{"compound": "a-SiO2 (4.1 OH/nm²)", "system": "HfCl4 adsorbed on a full inhibitor layer of trimethoxy(phenyl)silane (bound by SiPh(OMe)3 + H* → SiC8H11O2* + CH4O; 2.1 per nm²), surface cell area 1.45 nm²", "method": "transition-state theory on optB88-vdW//r2SCAN+rVV10", "remark": "not checked against measurements; one patch of a glass that a learned potential made; the slab has a lower form; with estimated vibrations", "E_a(molecular desorption, 250 °C) in the Arrhenius rate law [eV]": 1.38, "log10[k_des,mol (s⁻¹)] at 150 °C": 2.3, "log10[k_des,mol (s⁻¹)] at 250 °C": 5.4, "log10[k_des,mol (s⁻¹)] at 350 °C": 7.6}
{"compound": "pristine Cu(111)", "system": "MoCl5 adsorbed on a full inhibitor layer of butylphosphonic acid (bound by BuPO3H2 → PC4H10O3* + ½ H2; 5.4 per nm²), surface cell area 1.48 nm²", "method": "transition-state theory on rev-vdW-DF2//r2SCAN+rVV10", "remark": "not checked against measurements; the adsorbed precursor is ionized, so this holds only at about one per cell; with estimated vibrations", "E_a(molecular desorption, 400 °C) in the Arrhenius rate law [eV]": 0.61, "log10[k_des,mol (s⁻¹)] at 250 °C": 11.0, "log10[k_des,mol (s⁻¹)] at 400 °C": 12.3, "log10[k_des,mol (s⁻¹)] at 550 °C": 13.1}
{"compound": "a-Al2O3 (7.2 OH/nm²)", "system": "Mo(CO)6 adsorbed on a full inhibitor layer of (dimethylamino)trimethylsilane (bound by SiMe3(NMe2) + H* → SiC3H9* + C2H7N; 2.7 per nm²), less one molecule per cell,, surface cell area 1.11 nm²", "method": "transition-state theory on optB88-vdW//r2SCAN+rVV10", "remark": "not checked against measurements; one patch of a glass that a learned potential made; the slab has a lower form; with estimated vibrations", "E_a(molecular desorption, 250 °C) in the Arrhenius rate law [eV]": 0.74, "log10[k_des,mol (s⁻¹)] at 150 °C": 7.6, "log10[k_des,mol (s⁻¹)] at 250 °C": 9.3, "log10[k_des,mol (s⁻¹)] at 350 °C": 10.4}
{"compound": "pristine Ru(0001)", "system": "tetrakis(tert-butoxo)hafnium adsorbed on a full inhibitor layer of 3-hexyne (bound by hexyne → C6H9* + ½ H2; 3.2 per nm²), surface cell area 1.57 nm²", "method": "transition-state theory on r2SCAN+rVV10", "remark": "not checked against measurements; with estimated vibrations", "E_a(molecular desorption, 250 °C) in the Arrhenius rate law [eV]": 0.91, "log10(A_des / s⁻¹) for molecular desorption at 250 °C": 20.8, "log10[k_des,mol (s⁻¹)] at 150 °C": 10.0, "log10[k_des,mol (s⁻¹)] at 250 °C": 12.1}
{"compound": "bare TiN(100)", "system": "WF6 adsorbed on a full inhibitor layer of aniline (bound by aniline → C6H6N* + ½ H2; 4.5 per nm²), 1.78 nm² cell", "method": "transition-state theory on rev-vdW-DF2//r2SCAN+rVV10", "remark": "not checked against measurements; with estimated vibrations", "E_a(molecular desorption, 400 °C) in the Arrhenius rate law [eV]": 0.33, "log10[k_des,mol (s⁻¹)] at 250 °C": 12.2, "log10[k_des,mol (s⁻¹)] at 400 °C": 13.0}
{"compound": "bare W(110)", "system": "HfI4 adsorbed on a full inhibitor layer of (dimethylamino)trimethylsilane (bound by SiMe3(NMe2) → SiC5H14N* + ½ H2; 2.0 per nm²), less one molecule per cell,, 1.48 nm² cell", "method": "transition-state theory on optB88-vdW//r2SCAN+rVV10", "remark": "not checked against measurements; with estimated vibrations", "E_a(molecular desorption, 250 °C) in the Arrhenius rate law [eV]": 4.08, "log10[k_des,mol (s⁻¹)] at 150 °C": -29.8, "log10[k_des,mol (s⁻¹)] at 250 °C": -20.5, "log10[k_des,mol (s⁻¹)] at 350 °C": -14.2}
{"compound": "hydroxylated m-ZrO2(-111) slab carrying 4.5 bridging OH per nm²", "system": "tricarbonyl(trimethylenemethane)ruthenium adsorbed on a full inhibitor layer of butanethiol (bound by BuSH + OH* → C4H9S* + H2O; 3.0 per nm²), less one molecule per cell,, surface cell area 1.33 nm²", "method": "transition-state theory on rev-vdW-DF2//r2SCAN+rVV10", "remark": "not checked against measurements; with estimated vibrations", "E_a(molecular desorption, 250 °C) in the Arrhenius rate law [eV]": 0.78, "log10[k_des,mol (s⁻¹)] at 150 °C": 8.7, "log10[k_des,mol (s⁻¹)] at 250 °C": 10.5, "log10[k_des,mol (s⁻¹)] at 350 °C": 11.7}
{"compound": "amorphous HfO2 with 6.7 OH per nm²", "system": "WCl5 adsorbed, 1.19 nm² cell", "method": "transition-state theory on rev-vdW-DF2//r2SCAN+rVV10", "remark": "not checked against measurements; includes a rearrangement of the surface; one patch of a glass that a learned potential made", "E_a(molecular desorption, 250 °C) in the Arrhenius rate law [eV]": 2.47, "log10[k_des,mol (s⁻¹)] at 150 °C": -11.3, "log10[k_des,mol (s⁻¹)] at 250 °C": -5.7, "log10[k_des,mol (s⁻¹)] at 350 °C": -1.9, "log10[k_des,mol (s⁻¹)] at 450 °C": 0.9}
{"compound": "a-Si3N4 with 4.3 NH2/nm² and 4.3 NH/nm²", "system": "(cyclopentadienyl)tris(dimethylamido)hafnium adsorbed on a full inhibitor layer of trichloro(propyl)silane (bound by Si(nPr)Cl3 + H* → SiC3H7Cl2* + HCl; 2.6 per nm²), surface cell area 1.16 nm²", "method": "transition-state theory on optB88-vdW//r2SCAN+rVV10", "remark": "not checked against measurements; one patch of a glass that a learned potential made; the slab has a lower form; with estimated vibrations", "E_a(molecular desorption, 250 °C) in the Arrhenius rate law [eV]": 0.97, "log10[k_des,mol (s⁻¹)] at 150 °C": 7.6, "log10[k_des,mol (s⁻¹)] at 250 °C": 9.8, "log10[k_des,mol (s⁻¹)] at 350 °C": 11.3}
{"compound": "pristine Mo(110)", "system": "bis(tert-butylimido)bis(dimethylamido)molybdenum adsorbed on a full inhibitor layer of 3-hexyne (bound by hexyne → C6H9* + ½ H2; 3.3 per nm²), less one molecule per cell,, surface cell area 1.54 nm²", "method": "transition-state theory on optB88-vdW//r2SCAN+rVV10", "remark": "not checked against measurements; with estimated vibrations", "E_a(molecular desorption, 250 °C) in the Arrhenius rate law [eV]": 1.05, "log10[k_des,mol (s⁻¹)] at 150 °C": 7.1, "log10[k_des,mol (s⁻¹)] at 250 °C": 9.6, "log10[k_des,mol (s⁻¹)] at 350 °C": 11.2}
{"compound": "pristine Pt(111)", "system": "HfCl4 adsorbed on a full inhibitor layer of bis(dimethylamino)dimethylsilane (bound by SiMe2(NMe2)2 → SiC6H17N2* + ½ H2; 1.2 per nm²), surface cell area 1.67 nm²", "method": "transition-state theory on rev-vdW-DF2//r2SCAN+rVV10", "remark": "not checked against measurements; with estimated vibrations", "E_a(molecular desorption, 250 °C) in the Arrhenius rate law [eV]": 2.27, "log10[k_des,mol (s⁻¹)] at 150 °C": -9.8, "log10[k_des,mol (s⁻¹)] at 250 °C": -4.7, "log10[k_des,mol (s⁻¹)] at 350 °C": -1.2}
{"compound": "AlN(0001) with 0.75 ML NH2 + 0.25 ML NH3 on the surface Al atoms", "system": "acetic acid adsorbed, surface cell area 1.00 nm²", "method": "transition-state theory on optB88-vdW//r2SCAN+rVV10", "remark": "not checked against measurements; the polar slab has an unscreened field", "E_a(molecular desorption, 250 °C) in the Arrhenius rate law [eV]": 0.55, "log10[k_des,mol (s⁻¹)] at 150 °C": 10.1, "log10[k_des,mol (s⁻¹)] at 250 °C": 11.3, "log10[k_des,mol (s⁻¹)] at 350 °C": 12.2, "log10[k_des,mol (s⁻¹)] at 450 °C": 12.8}